bismuth indate (Pnma)
functional: HSE06@PBE
calculated band gap: 3.62 eV

Rh5Ni4 (I4/mmm), (101) surface, 13.2 Å film
functional: HSE06
calculated band gap: 0.00 eV

Ta₂CN (Cmc2₁), (110) slab, 12.4 Å thick layer
functional: HSE03
calculated band gap: 0.00 eV

HfSi₂C₃ (Imm2), (100) slab, 6.4 Å thick layer
functional: HSE06
calculated band gap: 1.69 eV